Simulation summary

Compound	Space group	Case	Method	Remark	Result
Ca2Ni3Ge2	Pmma	-	DFT-PBE	-	volume 18.1 Å³/atom
CdI2-type PtSe2	-	P = 1.5 GPa	PBE+D3(BJ)	-	lowest optical phonon at the zone centre (negative if imaginary) 160.5 cm⁻¹
MnBiSbTe4	-	two-dimensional crystal, in-plane εxx = εyy = +1.2%	DFT-HSE06	-	computed band gap 1.05 eV
Pb2SnS2Se	Imm2	under biaxial strain of +3% in the (001) plane	DFT (LDA)	-	volume 25.8 Å³/atom
mercury zinc sulfide HgZnS2	P6_3mc	-	PBE+D3(BJ)	-	hole mass (harmonic mean over directions) 0.176 m_e; shear modulus (Hill average) 20.33 GPa; Young's modulus (Hill average) 55.12 GPa; elastic constant C11 86.05 GPa; elastic constant C12 49.28 GPa
SnGe	P63mc	-	PET-MAD-S 1.6 (machine-learned potential)	-	elastic constant C44 23.17 GPa; Poisson's ratio (Hill average) 0.272; Vickers hardness (empirical estimate) 4.127 GPa; longitudinal speed of sound in a polycrystal 3.996 km/s; transverse speed of sound in a polycrystal 2.236 km/s; elastic Debye temperature 241.0 K
PdGeO2	R-3m	under biaxial strain of +2.4% in the (0001) plane	DFT-PBEsol	doubtful	energy relative to the unstrained cell 6.805 meV/atom
InVP2Cl2	Pm	-	PBE+D3(BJ)	doubtful: the gap is so narrow that the bands may be inverted	electron effective mass 0.64 m_e
Ca3SSe2	P-6m2	P-6m2 ordered phase, 25% dissimilar pairs	HSE06@PBE	-	computed band gap 3.03 eV
tungsten sulfide WS	P-6m2	in the NbS lattice	DFT-r2SCAN	-	mean distance to the nearest neighbour 2.524 Å; mean distance from the W site to its 6 nearest neighbours 2.524 Å
barium lead titanium oxide Ba2PbTi3O9	Cmm2	-	PBE+U	doubtful: this method may have relaxed the cell to another structure than the given one	volume 13.1 Å³/atom
silver thallium sulfide AgTlS	Pnma	-	DFT-PBEsol	-	bulk modulus 34 GPa
Mo5Ag2 intermetallic	Fmmm	-	PET-OMat-S (machine-learned potential)	-	lowest optical phonon at the zone centre (negative if imaginary) -39.85 cm⁻¹
scandium indium nitride Sc3In2N5	R-3m	-	DFT-PBEsol	-	lattice constant a 3.222 Å; lattice constant c 39.18 Å; density 6.147 g/cm³; mean distance to the nearest neighbour 2.262 Å; shortest distance from In to its first shell of neighbours 2.305 Å; longest distance from In to its first shell of neighbours 2.308 Å
CoNiCu2	P4mm	-2.4% biaxial strain in the (001) plane	EAM (force field)	-	volume 11.2 Å³/atom
B2 AlIr	-	in the AlCu lattice	DFT-PBE	without LO-TO splitting	highest zone-center phonon 297 cm-1